First-principles data

- 4H-SiC (P6$_{3}$mc), point defect $\mathrm{Fe_{Si}}$, 4H polytype, charge -1, spin 5/2, on the hexagonal site of Si, about C3v symmetry, nucleus: Fe with 4 C at 2.00 to 2.01 Å, part of the defect and with the most spin: HSE06 (remark: transition-metal guests' couplings missed their lab check; the orbital term is left out, and may be large) isotropic component of the ⁵⁷Fe A tensor -10.6 MHz, iron-57 axial hyperfine constant (A∥ − A$_{iso}$)/2 0.01 MHz